Compound & Space group & Functional & Rh 4d projected DOS at the Fermi level (states/eV per Rh atom) & Ga 4s projected DOS at the Fermi level (states/eV per Ga atom) & Ga 4p projected DOS at the Fermi level (states/eV per Ga atom) \\
\hline
Ga$_{3}$Rh$_{2}$ & I4/mmm, tetragonal & r2SCAN meta-GGA & 0.96 & 0.065 & 0.24 \\